| crystal | space group | theory | remark | CoSi$_2$–RuSi$_2$ mixing energy (Fm-3m endmembers as reference) [meV/atom] |
|---|---|---|---|---|
| CoRu3Si8 | Pm-3m | AM05 | doubtful: it includes the strain energy of another functional's geometry | -15.32 |